{"formula": "hexagonal AlGeMgN3", "sg": "P6_1", "xc": "DFT (r2SCAN)", "heat of formation [eV atom⁻¹]": -1.01}
{"formula": "monoclinic Hg2Li4O3", "sg": "C2/m", "xc": "DFT (r2SCAN)", "heat of formation [eV atom⁻¹]": -1.45}
{"formula": "tetragonal Fe4Si3Ti", "sg": "P4/mmm", "xc": "DFT (r2SCAN)", "heat of formation [eV atom⁻¹]": -0.41}
{"formula": "triclinic CuIn3Si2", "sg": "P-1", "xc": "DFT (r2SCAN)", "heat of formation [eV atom⁻¹]": 0.01}